First-principles data

[HISS] near-interfacial V_O center in the Al2O3 (amorphous)/β-Ga2O3(-201) stack, 0.7 Å into the a-Al2O3 from interface 2 (remark: one site in one model; shallow levels aren't counted; a lower structure may be missing): favored defect charge state with the Fermi level at EV of β-Ga2O3 = 2 e, thermodynamically stable charge state with Fermi level at the conduction band edge of β-Ga2O3 = 0.00 e